| Compound | Space group | Method | Volume per atom [Å3/atom] |
|---|---|---|---|
| tetragonal Hf2Rh2In | #127 | r2SCAN | 18.3 |